tetragonal Sc₄BiSe₃ [I4/mmm] by PBEsol → density of states within about 0.2 eV of the Fermi energy 0.526 states/eV per atom, Voigt–Reuss–Hill shear modulus 41.31 GPa, VRH Young's modulus 106.0 GPa, stiffness matrix element C11 193.6 GPa, stiffness matrix element C12 23.82 GPa, stiffness matrix element C13 24.30 GPa
monoclinic Pt₄S₃Se₃Te₂ [Cm] by r2SCAN+D3(BJ) → a-axis lattice constant 21.68 Å, b lattice parameter 3.740 Å, c-axis lattice parameter 6.466 Å, mass density 9.057 g/cm³, mean nearest-neighbour (NN) spacing 2.494 Å, ∠(a, c) of the conventional cell 106.8 deg
Hf3Zr2N4 [C2/m], +1.2% biaxial strain in the (001) plane by r²SCAN → density of states within about 0.2 eV of the Fermi energy 0.374 states/eV per atom, elastic strain energy 4.977 meV atom⁻¹, ⟨σ_∥⟩ (tension positive) 5.091 GPa
In3GaP3Sb [Cm] by PBEsol → Voigt–Reuss–Hill shear modulus 29.95 GPa, VRH Young's modulus 77.15 GPa, VRH Poisson's ratio 0.288, estimated Vickers hardness (empirical correlation) 4.523 GPa, longitudinal sound velocity v_l (polycrystalline) 4.478 km/s, transverse elastic wave velocity in the polycrystal 2.444 km/s
orthorhombic SnSi₂ [Pmna], uniaxially strained by +3% along [010] by HSE06 → density of states within about 0.4 eV of the Fermi energy 0.092 states/eV per atom
tetragonal V₄CrCN₄ [I4mm], in the Ti₄CrCN₄ lattice by r²SCAN (remark: doubtful) → magnetic moment per atom 0.28 μB/atom
monoclinic Hf₃ZrNi₄Ga₂Sb₂ [C2], uniaxially strained by -1.2% along [001] by HSE06 → computed VBM–CBM gap 0.60 eV
tetragonal HfNb₂In [P4/mmm] by LDA (remark: doubtful) → average electron speed at the Fermi level 2.916 10⁵ m/s